Computed values

compound	symmetry	system	method	remark	result
monoclinic HfO$_2$	P2$_1$/c	(Zr$_{\mathrm{Hf}}$ + Ba$_{\mathrm{Hf}}$) complex, q = -2	DFT (r2SCAN)	such values missed their lab check	O 1s binding energy shift relative to defect-free bulk in the initial-state approximation (single atom 0.9 Å from the defect centre) -0.94 eV; O 1s binding energy shift relative to defect-free bulk in the initial-state approximation (single atom 2.4 Å from the defect centre) -0.90 eV; O 1s binding energy shift relative to defect-free bulk in the initial-state approximation (single atom 2.5 Å from the defect centre) -0.40 eV; O 1s binding energy shift relative to defect-free bulk in the initial-state approximation (single atom 2.6 Å from the defect centre) -0.85 eV; O 1s binding energy shift relative to defect-free bulk in the initial-state approximation (single atom 2.8 Å from the defect centre) -0.29 eV; initial-state ΔE$_B$(O 1s), defective minus perfect crystal, for a single atom 3.1 Å from the defect centre (lower signed value of 2 site types there) -0.47 eV
clean Cu(111)	-	Pt atom (in C8H13Pt; bonded to 7 C, and to 3 Cu of the surface) of the adsorbed product of the step Pt(MeCp)Me3 → Pt(MeCp)Me2* + Me*, surface concentration Γ = 1.14 nm⁻²	r²SCAN on r²SCAN+rVV10 geometries	the product may have lower forms	Bader atomic charge q(Pt) in the electronic ground state 0.16 e; Pt Bader charge (core-hole state, incl. hole charge) 0.22 e; adsorbate Bader electron gain in the core-hole state (overstates charge transfer) 0.77
reaction Ti(N(CH3)2)2Cl2* → Ti(N(CH3)2)2Cl* + Cl* on Al-terminated γ-TiAl(110) precovered with 7.3 CH3 per nm²	-	periodic surface cell of 1.37 square nanometres	r²SCAN+rVV10//rev-vdW-DF2	the same calculation in rev-vdW-DF2 missed its lab check on clean surfaces' barriers; the barrier may be far too high, as the path may not begin at the reactant's lowest pose; the surface itself rearranges; counts from the reactant's rearranged layer; the slab's lower magnetic state isn't used; it binds differently on the clean surface	difference in gas-referenced transition-state energy between the covered and clean surfaces (covered − clean) 1.85 eV
InMe3 adsorbed on fluorinated α-Al2O3(0001), with 5.1 terminal F and 5.1 bridging F per nm²	-	coverage 0.73 per nm², intact	ωB97M-V//r²SCAN+rVV10	not checked against measurements; partly dissociated, with a bond stretched by over 18%; at best metastable, as a reacted form is lower in r2SCAN+rVV10; a bond of the surface opens	energy of adsorption, negative when adsorption is favorable -1.36 eV
CH$_3$O on ruthenium(10$\bar{1}$5) with a chd precoverage of 1.2 per nm²	-	1.69 nm² cell, chd: 1,3-cyclohexadiene	rev-vdW-DF2	-	q$_{ads}$ (Bader) -0.49 e; work function shift upon adsorption -0.10 eV; ω$_{max}$ of the adsorbate (harmonic) 2984 cm-1
MgZnSe$_2$	P$\bar{4}$m2	point defect Au$_{\mathrm{Zn}}$, atomically ordered alloy	DD-RSH-CAM	-	shortest Au–Se separation, defect charge +1 2.50 Å; displacement of Au from the lattice site in charge state +1 0.19 Å; shortest Au–Se separation, defect charge 0 2.48 Å; displacement of Au from the lattice site in charge state 0 0.38 Å; shortest Au–Se separation, defect charge -1 2.51 Å; displacement of Au from the lattice site in charge state -1 0.45 Å
amorphous gallium zinc oxide with an atomic Ga:Zn ratio of 1:1	-	Ga atom (neighbours O at 1.84, 1.90 and 1.90 Å; H at 1.59 Å; nearest metal Ga at 2.95 Å; 1.59 Å from the defect) at an O vacancy holding one H (charge +1; as H on metal; the missing O was bonded to 1 Ga and 3 Zn; nearest metals Ga at 1.9 Å, Zn at 2.1 Å, Zn at 2.7 Å, Ga at 2.8 Å and Zn at 3.1 Å)	HSE06 ΔSCF on r²SCAN geometries	not checked against measurements; a learned potential made the glass; without the cell's charged background, about 0.2 eV higher per unit of positive charge	Ga 2p chemical shift in binding energy, referenced to the average of all Ga sites in the defect-free film 0.58 eV
α-cristobalite SiO2(101) with 4.9 single silanols per nm²	-	band of the bend of OH bonded to Si (mixed with the Si-O stretch of OH bonded to Si; motion of the slab's own bonds; 2 modes per cell) at the reacting site before the step O-H* + HfI4 → O-HfI3* + HI, 1.6 nm² cell	HSE06-D3(BJ)	such values missed their lab check in r2SCAN+rVV10	intensity-weighted mean harmonic frequency 986 cm-1